Calculated properties

aqueous reaction HOOCCOOH + Sn(OH)3(OIn(OH)2(H2O)) → In(OH)2(OC(O)(C(O)(OH)))(H2O) + Sn(OH)4, purely implicit solvation in pure water, undissociated molecules at 1 M by ωB97M-V/C-PCM//B3LYP-D4 (remark: checked against only a few measurements) → Gibbs energy of reaction at 25 °C -36.1 kJ/mol
aqueous reaction H2O2 + H8OSi4 (SMILES O[SiH]1[SiH2][SiH2][SiH2]1) → H2O + H8O2Si4 (SMILES O[SiH]1O[SiH2][SiH2][SiH2]1), purely implicit solvation in pure water, undissociated molecules at 1 M by LC-ωPBE-D3(BJ)/SMD//B3LYP-D4 (remark: checked against only a few measurements) → Gibbs energy of reaction at 25 °C -543.1 kJ/mol
aqueous reaction with reactants Si(OH)(CH3)3 and HF and products SiF(CH3)3 and H2O, purely implicit solvation in pure water, undissociated molecules at 1 M by LC-ωPBE-D3(BJ)/SMD//B3LYP-D4 (remark: checked against only a few measurements; the continuum hydrates HF too weakly) → Gibbs energy of reaction at 25 °C -43.6 kJ/mol
aqueous reaction with reactants CH3C(O)OOH and SiH(OH)(AsH2)(SiH3) and products CH3COOH and Si(OH)2(AsH2)(SiH3), purely implicit solvation in pure water, undissociated molecules at 1 M by PBE0-D3(BJ)/SMD//B3LYP-D4 (remark: checked against only a few measurements) → Gibbs energy of reaction at 25 °C -429.6 kJ/mol
aqueous reaction with reactants H2O2 and SiH2(GeH3)2 and products H2O and SiH(OH)(GeH3)2, purely implicit solvation in pure water, undissociated molecules at 1 M by r2SCAN-D4/SMD//B3LYP-D4 (remark: checked against only a few measurements) → Gibbs energy of reaction at 25 °C -398.2 kJ/mol
the aqueous reaction H2O + Si(OH)3(CH2SiH3) → SiH3(CH3) + Si(OH)4, undissociated molecules at 1 mol/L in pure water, no explicit solvent by PBE0-D3(BJ)/SMD//B3LYP-D4 (remark: checked against only a few measurements) → Gibbs energy of reaction at 25 °C -90.2 kJ/mol
aqueous reaction with reactants H2O2 and SiHF2(OH) and products H2O and SiF2(OH)2, purely implicit solvation in pure water, undissociated molecules at 1 M by PBE0-D3(BJ)/SMD//B3LYP-D4 (remark: checked against only a few measurements) → Gibbs energy of reaction at 25 °C -438.2 kJ/mol
aqueous reaction with reactants Si(OH)3(NHCH3) and H2O and products CH3(NH2) and Si(OH)4, purely implicit solvation in pure water, undissociated molecules at 1 M by r2SCAN-D4/SMD//B3LYP-D4 (remark: checked against only a few measurements) → Gibbs energy of reaction at 25 °C -54.4 kJ/mol
process P(O)(OH)2(OP(O)(OH)2) + H2O → H3PO4 + H3PO4 under aqueous conditions, purely implicit solvation in pure water, undissociated molecules at 1 M by LC-ωPBE-D3(BJ)/SMD//B3LYP-D4 (remark: checked against only a few measurements) → Gibbs energy of reaction at 25 °C -25.9 kJ/mol
conversion of [Si(OH)3(BH3)]⁻ and H2O to [BH4]⁻ and Si(OH)4 in water, purely implicit solvation in pure water, undissociated molecules at 1 M by LC-ωPBE-D3(BJ)/SMD//B3LYP-D4 (remark: checked against only a few measurements) → Gibbs energy of reaction at 25 °C -102.6 kJ/mol
aqueous reaction with reactants HF and SiF(NH2)3 and products NH3 and SiF2(NH2)2, purely implicit solvation in pure water, undissociated molecules at 1 M by ωB97M-V/C-PCM//B3LYP-D4 (remark: checked against only a few measurements) → Gibbs energy of reaction at 25 °C -86.8 kJ/mol
aqueous reaction HF + H6F2O4Si4 (SMILES F[Si]1(F)O[SiH2]O[SiH2]O[SiH2]O1) → SiF3(OSiH2OSiH2OSiH2OH), purely implicit solvation in pure water, undissociated molecules at 1 M by r2SCAN-D4/SMD//B3LYP-D4 (remark: checked against only a few measurements; the continuum hydrates HF too weakly) → Gibbs energy of reaction at 25 °C 4.7 kJ/mol
aqueous reaction with reactants H2O and SiH2(OSiH3)2 and products SiH2(OH)(OSiH3) and SiH3(OH), purely implicit solvation in pure water, undissociated molecules at 1 M by LC-ωPBE-D3(BJ)/SMD//B3LYP-D4 (remark: checked against only a few measurements) → Gibbs energy of reaction at 25 °C 6.5 kJ/mol
aqueous reaction Si(OH)3(CH=CH2) + HF → CH2(=CH2) + SiF(OH)3, purely implicit solvation in pure water, undissociated molecules at 1 M by PBE0-D3(BJ)/SMD//B3LYP-D4 (remark: checked against only a few measurements; the continuum hydrates HF too weakly) → Gibbs energy of reaction at 25 °C -129.7 kJ/mol
exchange reaction Ge(OH)3(OGeF2(OH)) + H3PO4 → P(O)(OH)2(OGeF2(OH)) + Ge(OH)4 in aqueous medium, purely implicit solvation in pure water, undissociated molecules at 1 M by PBE0-D3(BJ)/SMD//B3LYP-D4 (remark: checked against only a few measurements) → Gibbs energy of reaction at 25 °C 14.6 kJ/mol
aqueous reaction with reactants H2O2 and SiH(GeH3)3 and products H2O and SiH(GeH3)2(OGeH3), purely implicit solvation in pure water, undissociated molecules at 1 M by PBE0-D3(BJ)/SMD//B3LYP-D4 (remark: checked against only a few measurements) → Gibbs energy of reaction at 25 °C -386.6 kJ/mol
aqueous process that converts HCl + Y(OH)2(OSi(OH)3)(H2O) to Si(OH)4 + YCl(OH)2(H2O), purely implicit solvation in pure water, undissociated molecules at 1 M by ωB97M-V/SMD//B3LYP-D4 (remark: checked against only a few measurements) → Gibbs energy of reaction at 25 °C -60.7 kJ/mol, electronic energy of reaction -45.0 kJ/mol
the aqueous reaction H2O + [PH(O)2F]⁻ → HF + [PH(O)2(OH)]⁻, undissociated molecules at 1 mol/L in pure water, no explicit solvent by LC-ωPBE-D3(BJ)/SMD//B3LYP-D4 (remark: checked against only a few measurements; the continuum hydrates HF too weakly) → Gibbs energy of reaction at 25 °C 29.5 kJ/mol
aqueous reaction with reactants H2O2 and SiH(GeH3)2(SiH3) and products H2O and SiH(GeH3)2(OSiH3), purely implicit solvation in pure water, undissociated molecules at 1 M by DLPNO-CCSD(T)/CBS//B3LYP-D4 plus ωB97M-V/SMD solvation (remark: checked against only a few measurements) → Gibbs energy of reaction at 25 °C -489.6 kJ/mol
aqueous reaction H8N4Si2 (SMILES N[Si]1(N)N[SiH2]N1) + H2O → Si(OH)(NH2)2(NHSiH2NH2), purely implicit solvation in pure water, undissociated molecules at 1 M by PBE0-D3(BJ)/SMD//B3LYP-D4 (remark: checked against only a few measurements) → Gibbs energy of reaction at 25 °C -86.2 kJ/mol
aqueous reaction with reactants CH3C(O)OOH and Si(GeH3)(SiH3)2(SiH2OH) and products CH3COOH and Si(GeH3)(SiH3)2(OSiH2OH), purely implicit solvation in pure water, undissociated molecules at 1 M by DLPNO-CCSD(T)/CBS//B3LYP-D4 plus ωB97M-V/SMD solvation (remark: checked against only a few measurements) → Gibbs energy of reaction at 25 °C -507.3 kJ/mol
aqueous reaction with reactants H2O and Ge(GeH3)(OGeH3)3 and products GeH4 and Ge(OH)(OGeH3)3, purely implicit solvation in pure water, undissociated molecules at 1 M by ωB97M-V/C-PCM//B3LYP-D4 (remark: checked against only a few measurements) → Gibbs energy of reaction at 25 °C -12.9 kJ/mol
the aqueous reaction H3PO4 + Si(OH)2(OSiH3)(CH2SiH3) → Si(OH)2(CH2SiH3)(OP(O)(OH)2) + SiH3(OH), undissociated molecules at 1 mol/L in pure water, no explicit solvent by ωB97M-V/C-PCM//B3LYP-D4 (remark: checked against only a few measurements) → Gibbs energy of reaction at 25 °C 5.5 kJ/mol
aqueous reaction with reactants Si(NH2)(NHSiH3)3 and H2O2 and products NH3 and Si(OOH)(NHSiH3)3, purely implicit solvation in pure water, undissociated molecules at 1 M by r2SCAN-D4/SMD//B3LYP-D4 (remark: checked against only a few measurements) → Gibbs energy of reaction at 25 °C -38.0 kJ/mol
aqueous reaction H2O + H16OSi10 (SMILES O[Si]12[SiH2][SiH]3[SiH2][SiH]([SiH2][SiH]([SiH2]3)[SiH2]1)[SiH2]2) → H18O2Si10 (SMILES O[Si]1(O)[SiH2][SiH]2[SiH2][SiH]([SiH3])[SiH2][SiH]([SiH2]2)[SiH2]1), purely implicit solvation in pure water, undissociated molecules at 1 M by r2SCAN-D4/SMD//B3LYP-D4 (remark: checked against only a few measurements) → Gibbs energy of reaction at 25 °C -52.6 kJ/mol
aqueous reaction with reactants H2O and Ge(OH)3(SiH3) and products Ge(OH)4 and SiH4, purely implicit solvation in pure water, undissociated molecules at 1 M by LC-ωPBE-D3(BJ)/SMD//B3LYP-D4 (remark: checked against only a few measurements) → Gibbs energy of reaction at 25 °C -26.4 kJ/mol
aqueous reaction with reactants HF and SiF2(NH2)2 and products NH3 and SiF3(NH2), purely implicit solvation in pure water, undissociated molecules at 1 M by DLPNO-CCSD(T)/CBS//B3LYP-D4 plus ωB97M-V/SMD solvation (remark: checked against only a few measurements; the continuum hydrates HF too weakly) → Gibbs energy of reaction at 25 °C -66.0 kJ/mol
aqueous process that converts HF + Zn(OH)(OIn(OH)2(H2O))(H2O)2 to In(OH)3(H2O) + ZnF(OH)(H2O)2, purely implicit solvation in pure water, undissociated molecules at 1 M by ωB97M-V/C-PCM//B3LYP-D4 (remark: checked against only a few measurements) → Gibbs energy of reaction at 25 °C 24.1 kJ/mol
aqueous reaction HF + H6O9Si3 (SMILES O[Si]1(O)O[Si](O)(O)O[Si](O)(O)O1) → Si(OH)3(OSi(OH)2(OSiF(OH)2)), purely implicit solvation in pure water, undissociated molecules at 1 M by LC-ωPBE-D3(BJ)/SMD//B3LYP-D4 (remark: checked against only a few measurements; the continuum hydrates HF too weakly) → Gibbs energy of reaction at 25 °C -12.3 kJ/mol
aqueous reaction with reactants CH3C(O)OOH and GeF2(GeH3)2 and products CH3COOH and GeF2(GeH3)(OGeH3), purely implicit solvation in pure water, undissociated molecules at 1 M by r2SCAN-D4/SMD//B3LYP-D4 (remark: checked against only a few measurements) → Gibbs energy of reaction at 25 °C -363.2 kJ/mol
aqueous reaction HF + H6O5Si3 (SMILES O[Si]1(O)O[SiH2]O[SiH2]O1) → SiF(OH)2(OSiH2OSiH2OH), purely implicit solvation in pure water, undissociated molecules at 1 M by ωB97M-V/C-PCM//B3LYP-D4 (remark: checked against only a few measurements) → Gibbs energy of reaction at 25 °C -19.3 kJ/mol
aqueous reaction HF + H14Si9 (SMILES [SiH2]1[SiH]2[SiH2][SiH]3[SiH2][SiH]1[SiH2][SiH]3[SiH2]2) → H13FSi9 (SMILES F[Si]12[SiH2][SiH]3[SiH2][SiH]([SiH2][SiH]1[SiH2]3)[SiH2]2) + H2, purely implicit solvation in pure water, undissociated molecules at 1 M by ωB97M-V/SMD//B3LYP-D4 (remark: checked against only a few measurements; the continuum hydrates HF too weakly) → Gibbs energy of reaction at 25 °C -67.8 kJ/mol, electronic energy of reaction -63.1 kJ/mol